| Crystal | Symmetry | Method | Harmonic average of the effective mass of holes over crystal directions [m_e] |
|---|---|---|---|
| GeO6SrTi2 | P4mm, no. 99 | PBEsol | 0.633 |